Computed values

## (010)-oriented Re10Ga11Si9 surface [P2]
the study of adsorption in BEEF-vdW (on RPBE's structures) results
Bayesian error estimate σ for the adsorption energy of carbon (BEEF-vdW): 0.30 eV
Bayesian error estimate σ for the adsorption energy of oxygen (BEEF-vdW): 0.15 eV
BEEF-vdW error estimate for the adsorption energy of carbon relative to that of oxygen: 0.37 eV